| Formula | System | Theory | Remark | Result |
|---|---|---|---|---|
| InGaZnO<sub>4</sub> (amorphous, low density, 5.24 g/cm³) | hydroxyl's H at interstitial H (charge +1) | r2SCAN | such values missed their lab check, which had only other elements; a learned potential made the glass; some sites aren't minima in HSE06; some sites include a lasting rearrangement of the glass | average absolute value of C_Q(²H) across the 5 O–H sites whose O has 1 In and 1 Ga bonded neighbors 0.275 MHz; size of the quadrupole coupling C_Q of ²H, mean over the 3 sites where its O is bonded to 3 Zn 0.269 MHz |
| non-crystalline In-Ga oxide of metal composition In:Ga = 1:5 | hydroxyl's H at interstitial H (charge +1) | HSE06 on r2SCAN geometries | such values missed their lab check, which had only other elements; a learned potential made the glass; some sites include a lasting rearrangement of the glass | mean abs(C_Q) for ²H over 32 sites 0.226 MHz; lower end of the range of ²H C_Q magnitudes at 32 sites 0.116 MHz; unsigned quadrupolar coupling C_Q of the ²H nucleus, greatest value among 32 sites 0.292 MHz; ²H C_Q magnitude std. dev. (1σ, 32 sites) 0.049 MHz; size of the quadrupole coupling C_Q of ²H, mean over the 14 sites where its O is bonded to 2 Ga 0.230 MHz; average absolute value of C_Q(²H) across the 5 O–H sites whose O has 2 In and 1 Ga bonded neighbors 0.255 MHz |
| amorphous In-Ga-Zn oxide (In:Ga:Zn = 2:1:2) | hydroxyl's H at interstitial H (charge -1; with two electrons trapped on metals) | LAK on r2SCAN geometries | such values missed their lab check, which had only other elements; a learned potential made the glass; most sites may ionize in a larger cell; some sites aren't minima in HSE06; most sites include a lasting rearrangement of the glass; most sites are probably less stable than at charge +1 | mean abs(C_Q) for ²H over 30 sites 0.232 MHz; lower end of the range of ²H C_Q magnitudes at 30 sites 0.137 MHz; unsigned quadrupolar coupling C_Q of the ²H nucleus, greatest value among 30 sites 0.311 MHz; ²H C_Q magnitude std. dev. (1σ, 30 sites) 0.050 MHz; size of the quadrupole coupling C_Q of ²H, mean over the 3 sites where its O is bonded to 2 In 0.261 MHz; average absolute value of C_Q(²H) across the 3 O–H sites whose O has 2 In and 1 Ga bonded neighbors 0.196 MHz |
| non-crystalline In-Ga oxide of metal composition In:Ga = 2:1 | H on metal at interstitial H (charge -1) | LAK on r2SCAN geometries | such values missed their lab check, which had only other elements; a learned potential made the glass; some sites aren't minima in HSE06; some sites include a lasting rearrangement of the glass; most sites probably have a lower form | ²H quadrupole coupling constant magnitude C_Q averaged over the 14 sites where the ²H bonds to 2 In 0.056 MHz; ²H quadrupole coupling constant magnitude C_Q averaged over the 3 sites where the ²H bonds to 3 In 0.044 MHz; site-averaged ²H quadrupolar coupling magnitude abs(C_Q) over 8 sites bonded to 1 In and 1 Ga 0.069 MHz |